crystal & symmetry & theory & remark & mixing enthalpy with respect to I4/mmm LiAgO and I4/mmm LiAgS [meV atom⁻¹] \\
\hline
orthorhombic Li$_4$Ag$_4$SO$_3$ & Imm2 & GGA-PBEsol & doubtful: it includes the strain energy of another functional's geometry & 49.90 \\
orthorhombic Li$_4$Ag$_4$S$_3$O & Imm2 & SevenNet-0 (machine-learned potential) & doubtful: the cell and its end members may not have kept one structure & 47.00 \\